DFT results

Zn$_{2}$MnSiO$_{6}$ (P2$_{1}$)
functional: HSE06
calculated band gap: 2.63 eV

La$_{3}$AlGe$_{3}$ (Imm2)
functional: HSE06
calculated band gap: 0.00 eV